First-principles data

r²SCAN predicts that Sc2Pd4Sn3 (space group P-3m1) has a computed band-gap energy of 0.00 eV.